First-principles data

Sb substituting for Pb in PbSiC2 (P-4m2) (1 in 8) was studied in DFT (PBEsol), where its substitution energy equals -0.03 eV.
Substitutional aluminum in cubic diamond (carbon) (1 out of 54) was studied in SCAN (remark: doubtful: it includes the strain energy of another functional's geometry), where its substitution energy equals 7.82 eV.